Calculated properties

| compound | symmetry | method | sizes of spin moments (with spin-orbit coupling, Ir) [μB] | sizes of spin moments (with spin-orbit coupling, O) [μB] |
|---|---|---|---|---|
| K$_2$Na$_2$IrO$_4$ | P2$_1$/c, #14 | DFT (r2SCAN) | 1.13 | 0.26 |